Computed values

Q: What does r2SCAN+U give for Ba6Mo5O20(BO3) (space group P-1) (remark: the magnetic order is undecided)?
A: The maximum local magnetic moment is 0.35 μB, the saturation magnetization is 0.02 T and the energy of the lowest non-ferromagnetic order relative to the ferromagnetic state is 0.0 meV per magnetic atom.

Q: What does HSE06 give for Ru4SeS7 (space group Pm)?
A: The calculated min. direct gap is 2.18 eV and the calculated band gap including spin-orbit coupling is 1.59 eV.